With HSE06, we obtain for Cl on O's site next to Sc on Zr's site in monoclinic ZrO2 (P21/c) (charge -1, spin 1/2, on the O site with 3 Zr at a mean 2.09 Å, about C1 symmetry, nucleus: Zr with 7 O at 2.05 to 2.30 Å, 5.6 Å from the atom with the most spin) (remark: not checked against measurements) a ⁹¹Zr nuclear quadrupole coupling constant (NQCC) of -25.8 MHz and a nuclear quadrupole coupling asymmetry η of 0.28.